Calculated properties

GeSi7 [C2/m] (+1.5% biaxial strain in the (010) plane, other dimensions held) was studied in MACE-MPA-0 (machine-learned potential), where its energy relative to the unstrained structure equals 5.826 meV atom⁻¹ and its ⟨σ_∥⟩ (tension positive) equals 2.880 GPa.
Within PET-OMat-S+D3(BJ) (machine-learned potential), rhombohedral tetraaluminium tricarbide [R-3m] (+3% biaxial strain in the (0001) plane, other dimensions held) is found to have an energy relative to the unstrained structure of 26.66 meV atom⁻¹ and a ⟨σ_∥⟩ (tension positive) of 11.63 GPa.
Within PBEsol, GaBP2 [P3m1] (-1% biaxial strain in the (0001) plane) is found to have an energy relative to the unstrained structure of 2.568 meV atom⁻¹ and a ⟨σ_∥⟩ (tension positive) of -2.690 GPa.
Within PET-MAD-S 1.6 (machine-learned potential), Pb2SSe [R-3m] (-0.5% uniaxial strain along [1-100]) is found to have an energy relative to the unstrained structure of 0.102 meV atom⁻¹ and a uniaxial stress (+ tensile, − compressive) of -0.237 GPa.
Within SevenNet-l3i5+D3(BJ) (machine-learned potential), 8H-zinc monosulfide (-1% biaxial strain in the (10-10) plane) is found to have an energy relative to the unstrained structure of 1.531 meV atom⁻¹ and a ⟨σ_∥⟩ (tension positive) of -1.250 GPa.
InGaN2 [R3m] (-2.4% biaxial strain in the (0001) plane) was studied in GFN1-xTB (tight binding), where its energy relative to the unstrained structure equals 8.780 meV atom⁻¹ and its ⟨σ_∥⟩ (tension positive) equals -4.087 GPa.
Al4AsP3 [P-43m] (-0.75% biaxial strain in the (111) plane) was studied in MACE-MPA-0 (machine-learned potential), where its energy relative to the unstrained structure equals 1.464 meV atom⁻¹ and its ⟨σ_∥⟩ (tension positive) equals -1.483 GPa.
Within LDA, carbon [R-3m] (+1% uniaxial strain along [1-100]) is found to have an energy relative to the unstrained structure of 2.504 meV atom⁻¹ and a uniaxial stress (+ tensile, − compressive) of 10.06 GPa.
Al2SeS [Pmn21] (+1.6% uniaxial strain along [100], other dimensions held) was studied in PBE, where its energy relative to the unstrained structure equals 1.618 meV atom⁻¹ and its uniaxial stress (+ tensile, − compressive) equals 1.312 GPa.
SnGe2SiO8 [Imm2] (-1.5% biaxial strain in the (100) plane) was studied in MACE-MPA-0 (machine-learned potential), where its energy relative to the unstrained structure equals 7.790 meV atom⁻¹ and its ⟨σ_∥⟩ (tension positive) equals -8.599 GPa.
Within LAK, a sheet of Sb2STe2 (+1.5% biaxial strain in its plane) is found to have an energy relative to the unstrained structure of 3.337 meV atom⁻¹ and a mean normal membrane stress (tension positive) of 1.139 N/m.
Within PET-OMat-S (machine-learned potential), Ta3Zr2NbN3 [Cm] (+1.5% biaxial strain in the (001) plane, other dimensions held) is found to have an energy relative to the unstrained structure of 9.836 meV atom⁻¹ and a ⟨σ_∥⟩ (tension positive) of 7.096 GPa.